formula; space group; system; method; remark; result
a shorted capacitor of polar (Pca21) Hf0.5Zr0.5O2 (001) between Ta-ended TaN(111) electrodes; -; 8 cation planes thick, ordered alloy, rock-salt TaN strained to fit the film, abrupt single-domain model, polarization counted from cubic fluorite, with 1/2 F added for each outermost cation at its top interface, polarized away from the top interface; r²SCAN+rVV10; "not checked against measurements; an electrode reconstructed"; internal electric field along the film normal (positive along the polarization) 2.5 MV/cm
a-InGaZnO (In:Ga:Zn = 5:1:6); -; "H atom (of a hydroxyl; nearest O at 0.983 and 1.79 Å; its O has In at 2.06 Å (which has 6 O), In at 2.42 Å (5 O)) at interstitial H (charge +1; as a hydroxyl; nearest metals Ga at 2.4 Å, In at 2.6 Å, Zn at 2.9 Å, In at 3.1 Å and In at 3.2 Å)"; r2SCAN meta-GGA; "such values missed their lab check, which had only other elements; a learned potential made the glass"; "C_Q(²H) 0.235 MHz; η (EFG) 0.08"
amorphous MgSiO₃ network; -; reaction Mg-O + NH3 → Mg-NH2 + H-O of one molecule with one Mg-O bond, bond length 2.09 Å (representative site), attacked Mg bonded to 5 O, leaving O bonded to 1 Si and 3 Mg, angles to the bond 91°, 95° and 104°, precursor state with the molecule alongside; r²SCAN+rVV10; "a learned potential made the glass; other bonds change too"; "d(Mg–O) between the attacked and leaving atoms 2.08 Å; distance between the attacked Mg and the N of the molecule 2.80 Å; r(N_mol···H_transferred) 1.02 Å; distance d(O–H) between the leaving and transferred atoms 3.06 Å"
model 3 of the SiO₂/Si(001) interface; -; "Si atom (bonded to 2 O at 1.67 Å, 1 B at 1.95 Å and 1 Si at 2.39 Å; bonded to the added B; 0.4 Å into the amorphous SiO2 from the interface) at a Si dangling bond (backed by three Si, a centre of the Pb family) with B in place of the Si (charge -1; spin moment 1 μB; 1.1 Å into the Si from the interface) in a stack"; r²SCAN ΔSCF on HSE06 geometries; "atoms' shifts narrowly missed their lab check; one small model of the interface; the mean of any spin-split line; the frozen core made Si's shifts 12% too large in test molecules"; defect-induced shift in the Si 2p binding energy of the same atom -0.78 eV
bare h-La₂O₃(0001); -; "band of the rock of CH3 bonded to N (mixed with the antisymmetric N-C stretch of CH3 bonded to N; the 3rd highest in wavenumber of 4 such; one mode per cell) at the reacting site after the step SiMe3(NMe2) → SiMe3* + NMe2*, 1.2 nm² per periodic cell"; rev-vdW-DF2; "such values missed their lab check in r2SCAN+rVV10; the product may have lower forms"; harmonic frequency ω 1027 cm-1
wurtzite AlN; P63mc; Na on Al's site; HSE06 hybrid DFT; the host's gap may be too narrow; "(+/0) charge transition level above the VBM 0.89 eV; (+/0) charge transition level below the CBM 4.70 eV; (0/-) charge transition level above the VBM 1.35 eV; (0/-) charge transition level below the CBM 4.25 eV"
monoclinic gallium oxide; -; C_O–Zn_Ga pair, charge-state-specific ground-state geometry; HSE06 hybrid DFT; not checked against measurements; "hydrostatic strain-induced shift in formation energy for charge state q = +3 at ΔV/V = -1.5%, with E_F at the valence band maximum 144 meV; hydrostatic strain-induced shift in formation energy for charge state q = +3 at ΔV/V = +1.5%, with E_F at the valence band maximum -159 meV; formation enthalpy change of the defect in charge state +3 with -2% equibiaxial strain in the (001) plane, Fermi energy at the valence-band edge 247 meV; formation enthalpy change of the defect in charge state +3 with +2% equibiaxial strain in the (001) plane, Fermi energy at the valence-band edge -26 meV; formation energy relative to the unstrained crystal at -1% strain under [100] uniaxial stress, charge +3, Fermi energy at the valence band edge 36 meV; formation energy relative to the unstrained crystal at +1% strain under [100] uniaxial stress, charge +3, Fermi energy at the valence band edge -39 meV"
unsupported 6-cation-layer (010) slab cleaved from ferroelectric o-Hf₀.₅Zr₀.₅O₂ (Pca21); -; polarization along the c axis, alternating Hf/Zr layers, coverage of 2 H₂O per 27 Å² on each surface; r²SCAN+rVV10; not checked against measurements; ΔE vs. bulk m-phase (P21/c) and free H₂O at 0 K 2.1 meV per cation
bare β-Si3N4(0001); -; "etch step *Si + *NH2 + HBr(g) → *Si-Br + NH3(g) (HBr turning NH2 into NH3; once the site has reacted with 2 HBr), 1.50 nm² cell"; transition-state theory on HSE06-D3(BJ)//r²SCAN+rVV10; "not checked against measurements; the surface is metastable, as it has a lower form"; "log10 of the reaction rate per free site in s⁻¹ from the gas phase at 1 Torr and 600 °C 4.2; log₁₀[k(25 °C)/s⁻¹] for reaction from the adsorbed complex 1.8; log₁₀[k(250 °C)/s⁻¹] for reaction from the adsorbed complex 6.6; log₁₀[k(600 °C)/s⁻¹] for reaction from the adsorbed complex 9.2"
theta-Al2O3; C2/m; vacancy of Al next to interstitial H, charge -1, spin 1/2, on the Al site with 4 O at a mean 1.77 Å, about Cs symmetry, nucleus: Al with 4 O at 1.75 to 1.80 Å, 3.13 Å from the atom with the most spin, mean of 2 alike; r²SCAN on HSE06 geometries; -; "²⁷Al C_Q 5.55 MHz; N↑ − N↓ in the atom's Voronoi cell -0.001 electrons"
regular Al–O bond near the interface between amorphous SiO₂ and amorphous Al₂O₃ on top of it; -; 0.6 Å into the amorphous Al2O3 from interface 1, total charge 0, reaction: among the atoms of Al-O + HF, a step that breaks Al-O, Al-O, Al-F and O-H and forms Al-F, Al-F, O-H and O-H; r²SCAN+rVV10; "one path at one site in one model; a more direct path may be much lower; not checked against measurements"; "forward barrier height 2.64 eV; reverse activation energy 2.17 eV"
polar orthorhombic hafnium oxide; Pca2₁, orthorhombic; Ta_Hf–Zr_Hf pair, charge 0, spin 1/2, about C1 symmetry, nucleus: Zr with 7 O at 2.04 to 2.28 Å, part of the defect, 3.77 Å from the atom with the most spin; HSE06 hybrid DFT; "hardly checked against measurements for such a metal; the isotropic part is numerically unsure by about 3 MHz; the electron may be partly the host's own; the isotropic part lacks core polarization"; ⁹¹Zr isotropic hyperfine coupling constant 4.62 MHz
4H-silicon carbide; -; Rhᵢ, 4H polytype, charge 0, spin 1/2, about C1 symmetry, nucleus: Si with 3 C at 1.84 to 1.99 Å and 1 Rh at 2.14 Å, 2.66 Å from the atom with the most spin; DD-PBE0 on HSE06 geometries; the isotropic part lacks core polarization; "²⁹Si Fermi contact term -24.6 MHz; ²⁹Si dipolar hyperfine coupling T (A∥ = a_iso + 2T) -5.04 MHz"
H₂O(a) → OH(a) + H(a) on Ru(0001) precovered with 1.3 hexafluoroacetylacetonato ligands/nm²; -; 1.59 nm² cell, hfac: hexafluoroacetylacetonate; r²SCAN+rVV10//rev-vdW-DF2; "the same calculation in rev-vdW-DF2 missed its lab check on clean surfaces' barriers; the barrier may be too high, as the path starts above the reactants' lowest state; any barrier to entering the layer is left out"; transition-state level on the energy profile, with the gas-phase reactant as zero 0.10 eV
F⁻-induced Si-O bond rupture with NH₄⁺ present in the Si(OH)F₂-OSi(OH)₃ cluster model of SiO₂ in aqueous media; -; 3 additional explicit water molecules, 1 M preassociated etchant, associative pathway; ωB97M-V/C-PCM//B3LYP-D4; this method missed its lab check; "Gibbs energy change ΔG for forming the prereaction complex from the separated reactants at 25 °C -9.5 kJ mol⁻¹; ΔG of TS1 for Si-F bond formation at 25 °C with respect to the separate reactants 14.2 kJ mol⁻¹; relative Gibbs energy of intermediate 1 (adduct, 25 °C, separated reactants = 0) -29.1 kJ mol⁻¹; G(TS2) − ΣG(isolated reactants) for the Si–O bond-forming step at 25 °C 10.5 kJ mol⁻¹; Gibbs free energy of the second intermediate (adduct) relative to the separated reactants at 25 °C -0.5 kJ mol⁻¹; Gibbs free energy change at 25 °C from the separated reactants to the third transition state (3 H transfers) 45.3 kJ mol⁻¹"
uncoated RuO₂(110) substrate; -; ordered monolayer of the sulfonic acid C4H10O3S (R-SO3H → RSO3* + H*, R = butyl, H* on a surface anion), 2-molecule cell, 3.4 molecules/nm²; optB88-vdW on rev-vdW-DF2 geometries; "this kind of calculation missed its lab check; r2SCAN+rVV10's magnetism here may be an artefact; such changes were mostly too negative; noisy by about 0.05 eV; without spin, though the layer may be magnetic"; work function shift relative to the uncoated surface 0.04 eV
polar orthorhombic (Pca21) Hf0.75Zr0.25O2 with Ga on 12.5% of the cation sites and compensating vacancies on 3.12% of the O sites; -; stress-free, one quasi-random Hf21Zr7Ga4O62 cell, lowest unconstrained path found for polarization reversal in 32 formula units; HSE06 on r²SCAN+rVV10 geometries; -; theoretical bandgap (at the transition state) 4.60 eV
ZnSe (space group F-43m) doped with 3.4×10²⁰ cm⁻³ N occupying 1.56% of the Se sublattice; -; without spin-orbit coupling, periodic arrangement of neutral dopant atoms, undoped bulk r2SCAN cell dimensions; LAK on r²SCAN geometries; the same calculation in HSE06 missed its lab check; theoretical change in E_g with doping (host-like valence edge to host-like conduction edge) -0.092 eV
C at an interstitial site near the interface between (11̄00)-oriented 4H-SiC and its SiO₂ overlayer; -; 0.9 Å into the 4H-SiC from interface 1, bonded to 3 C at charge +2, bonded to 3 C + 1 Si at charge -2; TASK; "one site in one model; one charge is only metastable; includes a wider rearrangement of the stack; the defect moves or rebonds away from this site; the same calculation in HSE06 missed its lab check"; -1/-2 CTL referenced to the 4H-SiC VBM 3.11 eV
diamond cubic Si; Fd-3m; Zn on Si's site next to interstitial Na, charge 0, spin 1/2, about Cs symmetry, nucleus: Zn with 4 Si at 2.29 to 2.71 Å and 1 Na at 2.50 Å, part of the defect, 2.71 Å from the atom with the most spin; PBEsol on HSE06 geometries; probably depends on the cell's size; "⁶⁷Zn quadrupolar coupling constant C_Q 32.9 MHz; N↑ − N↓ in the atom's Voronoi cell 0.067 electrons"
metathesis reaction SiF₄ + BBr₃ → SiBrF₃ + BBr₂F in the gas phase; -; -; ωB97X-D3(BJ); -; "298 K reaction entropy at 1 bar 22.3 J/(mol K); ΔZPE of reaction 0.5 kJ mol⁻¹"
rock-salt PbSe; Fm-3m; Sn on Se's site, with the pure elements as reservoirs; rev-vdW-DF2 with HSE06 band edges; "a lower state may be missing; not checked against measurements"; "formation energy with the Fermi level at midgap 2.63 eV; preferred defect charge q with the electron chemical potential at mid-gap -2 e"
trivalent silicon defect (neighbors: 2 Ge + 1 O) near the interface of Si-lattice-matched strained Si₀.₇₅Ge₀.₂₅(001) with a HfO₂-on-SiO₂ dielectric; -; 0.4 Å into the Si0.75Ge0.25 from interface 4, the lower (001) face of Si0.75Ge0.25 against SiO2, total charge 0, reaction: Si• + HF → Si-F + H; HISS; "one path at one site in one model; the molecule starts bonded to another atom; the released atom ends up bonded, not free; an end point may not be fully relaxed; more than one step, with one saddle converged; the path dips below its start; not checked against measurements"; forward barrier height 1.63 eV
Si-Si bond cleavage in SiHF₂-SiH₃ (a cluster model of silicon) by NH₂O⁻ in aqueous solution; -; 3 additional explicit water molecules, 1 M etchant, associative mechanism; LC-ωPBE-D3(BJ)/SMD//B3LYP-D4; "this method missed its lab check; the change with temperature is unreliable"; decadic logarithm of the Eyring–Polanyi rate per bond in s⁻¹ at 80 °C with etchant at 1 mol dm⁻³ 4.2